Calculated properties

With r²SCAN+rVV10, we obtain for RhC$_{4}$N$_{2}$H$_{4}$Br$_{2}$ (Cmmm) a formation enthalpy of -0.20 eV/atom.